{"compound": "In-Ga-Zn oxide (amorphous, 4:1:1 metal atomic ratio)", "system": "O atom (bonded to 2 In and 1 Ga; to 2 In, 1 Ga and 1 Zn without the defect; 3.49 Å from the defect) at interstitial H (charge -1; as a hydroxyl; nearest metals Ga at 2.3 Å, In at 2.4 Å, In at 2.6 Å, Zn at 2.7 Å and In at 2.7 Å)", "method": "LAK on r2SCAN geometries", "remark": "such values missed their lab check; a learned potential made the glass; metals trap two of the electrons, and in HSE06 such forms are almost never as stable as charge +1", "¹⁷O NMR quadrupolar coupling parameter C_Q [MHz]": 3.98}
{"compound": "2H-tungsten(IV) selenide", "system": "Cd_W center, with the pure elements as reservoirs", "method": "rev-vdW-DF2 with HSE06 band edges", "remark": "not checked against measurements", "energy of defect formation with the Fermi level at the gap centre [eV]": 4.21, "preferred defect charge q with the electron chemical potential at mid-gap [e]": -1}
{"compound": "atomic B on the stepped Mo(321) surface", "system": "1.8 B atoms/nm², most stable site", "method": "rev-vdW-DF2", "B height above the topmost atoms of the clean surface [Å]": 0.20, "d_min(B–Mo) [Å]": 2.17, "Bader charge on B [e]": -0.70}
{"compound": "amorphous InGaZnO4 (cooled at 270 K/ps)", "system": "Ga atom (bonded to 5 O at 1.90 to 2.00 Å), defect-free, quenched sample 8", "method": "HSE06 on r2SCAN geometries", "remark": "such values missed their lab check; a learned potential made the glass", "⁷¹Ga quadrupolar coupling constant C_Q [MHz]": 16.6}
{"compound": "clean MgO(100) surface", "system": "surface Mg atom (bonded to 5 O, and to N of the adsorbate; level with the adsorbate-free surface's top heavy atom) beside intact adsorbed trisilylamine, coverage 0.71 per nm²", "method": "r2SCAN ΔSCF on r2SCAN+rVV10 geometries", "remark": "its lab check passed, but had no case like this; its calibration, in a metal, may not carry over; at best metastable, as a reacted form is lower", "Mg 2p3/2 binding energy (referenced to the vacuum level of the adsorbate-free surface, calibrated to one measured line) [eV]": 53.76}
{"compound": "bare Si(100) in the p(2×2) buckled-dimer reconstruction", "system": "reaction GeH4 → GeH3* + H*, 1.18 nm² cell, gas at 10 Pa", "method": "transition-state theory on optB88-vdW//r2SCAN+rVV10", "remark": "r2SCAN+rVV10 missed its lab check on sticking probabilities; a lower path may exist", "Arrhenius activation energy of the surface reaction starting from the adsorbed state at 250 °C [eV]": 0.37, "base-10 logarithm of the unimolecular rate constant from the adsorbed state in s⁻¹ at 250 °C": 8.8, "log10 k_r (reverse reaction, k_r in s⁻¹) at 250 °C": -7.6, "log10 of the reaction probability at 250 °C": -2.3}
{"compound": "amorphous Ga-Zn oxide (Ga:Zn = 1:5)", "system": "Zn atom (bonded to 4 O; to 5 O without the defect; 3.46 Å from the defect) at an O vacancy (charge 0; the missing O was bonded to 4 Zn; nearest metals Zn at 1.4 Å, Zn at 1.9 Å, Zn at 1.9 Å, Ga at 3.3 Å and Zn at 3.5 Å)", "method": "DFT-r2SCAN", "remark": "such values missed their lab check; a learned potential made the glass", "⁶⁷Zn NQCC (C_Q) [MHz]": 21.0, "asymmetry parameter of the nuclear quadrupole interaction": 0.68}
{"compound": "In-Ga-Zn oxide (amorphous, 3:1:2 metal atomic ratio)", "system": "O atom (bonded to 2 Ga and 1 Zn at 1.82 to 1.94 Å), defect-free, quenched sample 1", "method": "LAK on r2SCAN geometries", "remark": "such values missed their lab check; a learned potential made the glass", "¹⁷O NMR quadrupolar coupling parameter C_Q [MHz]": 5.51}
{"compound": "[Cr(C3H4N2)(OH)(H2O)4]2+ (solvent: water)", "system": "octahedral, quartet, ligand bound by 1 ring N, protonated at ring N; ligand, in any protonation state: imidazole", "method": "ωB97M-V/SMD//B3LYP-D4 with no outer waters", "IAO net charge q(Cr) [e]": 1.53, "intrinsic atomic orbital charge on the imidazole ligand [e]": 0.29, "IAO group charge averaged over the water ligands [e]": 0.18, "net IAO charge on coordinated hydroxide [e]": -0.55, "net atomic charge of the most positive H from IAO population analysis [e]": 0.447, "spin population at the Cr center": 2.92}
{"compound": "gaseous N2", "system": "10 Pa in 100 Pa of N2", "method": "unimolecular rate theory on PBE0-D3(BJ)", "remark": "the same calculation in ωB97M-V missed its lab check on main-group rates", "decadic logarithm of the maximum total rate coefficient for single-step unimolecular decomposition in s⁻¹ at 100 °C": -123.3, "decadic logarithm of the maximum total rate coefficient for single-step unimolecular decomposition in s⁻¹ at 200 °C": -95.8, "decadic logarithm of the maximum total rate coefficient for single-step unimolecular decomposition in s⁻¹ at 300 °C": -78.0, "decadic logarithm of the maximum total rate coefficient for single-step unimolecular decomposition in s⁻¹ at 400 °C": -65.5}
{"compound": "gallium mononitride (GaN)", "system": "W_i center, net spin 1 μB at charge +3 and 2 μB at charge +2, in a metastable form at charge +2", "method": "DFT-HSE06", "(+2/+3) CTL above the VBM [eV]": 2.10, "(+2/+3) CTL below the CBM [eV]": 1.11}
{"compound": "breaking of the Ge-H bond by aqueous OH⁻ in germanium modeled as the cluster GeH(GeH3)2-H", "system": "2 further explicit waters, etchant at 1 mol/L, associative path", "method": "ωB97M-V/SMD//B3LYP-D4", "remark": "this method missed its lab check; no saddle was found, so a constrained structure stands in for it", "Gibbs free energy change ΔG on going from the separated reactants to the second TS (Ge–H scission) at 25 °C [kJ mol⁻¹]": 111.4}
{"compound": "a-In-Zn-O (cation ratio In:Zn = 1:2)", "system": "In atom (bonded to 5 O; 3.91 Å from the defect) (the lower in coupling of 2 such) at an O vacancy (charge 0; the missing O was bonded to 2 In and 3 Zn; nearest metals Zn at 2.0 Å, In at 2.0 Å, Zn at 2.1 Å, In at 2.2 Å and Zn at 2.5 Å)", "method": "LAK on r2SCAN geometries", "remark": "such values missed their lab check, which had only other elements; a learned potential made the glass; it may ionize in a larger cell", "indium-115 quadrupolar coupling C_Q [MHz]": -195}
{"compound": "reaction Ru(chd)(CO)3* → Ru(CO)3* + chd* on Ru(0001) precovered with 7.5 NH per nm²", "system": "1.59 nm² cell, chd: 1,3-cyclohexadiene", "method": "harmonic transition-state theory on r2SCAN+rVV10//rev-vdW-DF2", "remark": "the same calculation in rev-vdW-DF2 missed its lab check on clean surfaces' barriers; only an estimate, as no saddle converged; may be too fast, as any rise to the separated fragments isn't counted", "log₁₀ of the forward rate constant k_f (s⁻¹) at 200 °C": -6.6, "log₁₀ of the forward rate constant k_f (s⁻¹) at 300 °C": -2.7, "log₁₀ of the forward rate constant k_f (s⁻¹) at 400 °C": 0.0, "log10 of the unblocked reaction probability per gas-surface encounter at 300 °C (no blocking by the layer)": 0.0}
{"compound": "gas-phase dissociative ionization e⁻ + Al(SiMe3)Cl2 → Al(SiMe3)Cl + Cl⁺ + 2 e⁻", "method": "ωB97M-V//ωB97X-D3(BJ)", "remark": "not checked against measurements", "E_th (thermochemical, 0 K) [eV]": 18.05}
{"compound": "the reaction Al(N(CH3)2)3* + TaCl5* → Al(N(CH3)2)3Cl* + TaCl4* on Al-terminated Al3Ta(110)", "method": "harmonic transition-state theory on rev-vdW-DF2", "remark": "this method missed its lab check on barriers", "log10 of the forward rate coefficient in s⁻¹ per surface site at 200 °C, for unit coverages of the reactants": -0.1, "log10 of the forward rate coefficient in s⁻¹ per surface site at 300 °C, for unit coverages of the reactants": 2.3, "log10 of the forward rate coefficient in s⁻¹ per surface site at 400 °C, for unit coverages of the reactants": 3.9}
{"compound": "elementary step SiCl2CH3* + * → CH3* + SiCl2* on Ni(111)", "method": "rev-vdW-DF2", "remark": "this method missed its lab check", "forward activation barrier from the adsorbed reactant [eV]": 0.75}
{"compound": "gaseous PtHF5", "method": "ωB97M-V//ωB97X-D3(BJ)", "remark": "the singlet is spin-contaminated, so the true gap may be twice this; a species has a lower, rearranged form; strong spin-orbit coupling is left out", "singlet–triplet gap (E_S − E_T) [kJ mol⁻¹]": 7.3}
{"compound": "Nb–Xe pair (neutral atoms, isolated)", "system": "lowest electronic state found, spin-unrestricted", "method": "scalar-relativistic r2SCAN", "total spin squared ⟨S²⟩ at an interatomic distance of 2.4 Å": 8.76, "total spin squared ⟨S²⟩ at an interatomic distance of 2.6 Å": 8.76, "total spin squared ⟨S²⟩ at an interatomic distance of 2.8 Å": 8.76, "total spin squared ⟨S²⟩ at an interatomic distance of 3 Å": 8.75}
{"compound": "gas-phase dissociative electron attachment e⁻ + Re(O)Me → ReO⁻ + CH3", "method": "r2SCAN-D4//ωB97X-D3(BJ)", "remark": "not checked against measurements", "E_th (thermochemical, 0 K) [eV]": 1.85}
{"compound": "(0001) surface of β-Si3N4 covered with NH2 (6.0 nm⁻²) and NH (6.0 nm⁻²)", "system": "reaction N-SiH2I* + H → N-SiHI* + H2 (hydrogen abstraction by a radical; following N-H* + SiH2I2 → N-SiH2I* + HI; the grafted Si is bonded to one NH of the surface), 1.50 nm² cell", "method": "RPBE//r2SCAN+rVV10", "remark": "not checked against measurements", "final-state energy with the by-product desorbed, referenced to the isolated reactants [eV]": -0.93, "relative energy of the adsorbed product state before desorption (separated reactants = 0) [eV]": -0.92, "desorption energy of the gaseous byproduct [eV]": 0.00}
{"compound": "hafnon (hafnium(IV) silicate)", "system": "B_Si center", "method": "DD-RSH-CAM", "remark": "a charge may not be stable; this method missed its lab check", "(+2/+3) CTL above the VBM [eV]": 0.30, "(+2/+3) CTL below the CBM [eV]": 8.56}
{"compound": "gaseous PCl5", "system": "name: phosphorus pentachloride", "method": "B2GP-PLYP-D3(BJ)//ωB97X-D3(BJ)", "remark": "not checked against measurements", "adiabatic ionization potential (cation consists of loosely bound fragments) [eV]": 9.00, "vertical EA [eV]": 1.50, "adiabatic electron affinity (AEA) [eV]": 2.84, "anion VDE [eV]": 3.82}
{"compound": "Mg substituting for Ni at the (110) twin boundary in MnP-type NiSi", "system": "one solute atom per 0.68 nm²", "method": "DFT-PBEsol", "remark": "not checked against measurements", "ΔE_seg for the lowest-energy segregation site, bulk NiSi substitutional reference (negative = attractive) [eV]": -0.80}